Simulation summary

formula; case; method; remark; stable charge state at the VBM of amorphous InGaZnO4 [e]; stable defect charge for the Fermi level at the bottom of the conduction band of amorphous InGaZnO4 [e]
W_Ga + H near the interface of amorphous SiO2 on amorphous InGaZnO4; 6.1 Å into the amorphous InGaZnO4 from interface 1; HISS; "one site in one model; shallow levels aren't counted; the passivant doesn't stay bonded at the defect; includes a wider rearrangement of the stack"; 4; 2
missing O atom with 2 F atoms added, near the boundary of amorphous Al2O3 on amorphous InGaZnO4; 0.2 Å into the amorphous InGaZnO4 from interface 1; TASK; "one site in one model; shallow levels aren't counted"; 2; 0.00